MgNb3 (space group Pm-3m) by PET-OMAD-S (machine-learned potential) → ΔE relative to Pm-3n 21.22 meV per atom